First-principles data

According to DD-r2SCAN, Pt on Al's site in α-Al2O3 (R-3c) (in its lowest form at each charge) (remark: the supercell may bias an open shell's anisotropy; not checked against measurements) has a rate of change of the formation energy with equibiaxial tensile strain in (001), charge -1, Fermi level at the top of the valence band of -442 meV/% and a rate of change of formation energy with axial tensile strain, stress applied along [100] only, charge -1, electron chemical potential at the valence band maximum of -156 meV/%.

At the DD-r2SCAN level, a complex of F incorporated on the O sublattice and Y incorporated on the Hf sublattice (F_O–Y_Hf) in monoclinic HfO2 (P2_1/c) (ground-state structure at each charge state q) (remark: the supercell may bias an open shell's anisotropy; not checked against measurements) shows a rate of change of the formation energy with equibiaxial tensile strain in (001), charge +1, Fermi level at the top of the valence band of -122 meV/% and a rate of change of formation energy with axial tensile strain, stress applied along [100] only, charge +1, electron chemical potential at the valence band maximum of -23 meV/%.